Calculated properties

With hybrid DFT (HSE06), we obtain for a neutral Mn vacancy in MnCl2Br2 (P-1) (30-atom cell) a calculated maximum bandgap in the neighbourhood of the Fermi energy of 0.953 eV, a calculated ε(lowest unoccupied) − ε(highest occupied) of 0.953 eV, a total spin magnetic moment of the cell of 15 μB and a maximum spin magnetic moment on a single atom of 3.461 μB.
Calculations on ordered GaP0.75As0.25 (P2221) with hybrid DFT (HSE06) yield a calculated maximum bandgap in the neighbourhood of the Fermi energy of 2.136 eV and a calculated ε(lowest unoccupied) − ε(highest occupied) of 2.136 eV. Measurements on GaP0.75As0.25 (alloy, F-43m) find a band gap of 2.12 eV (300 K, indirect, single-crystal epitaxial film, optical measurement).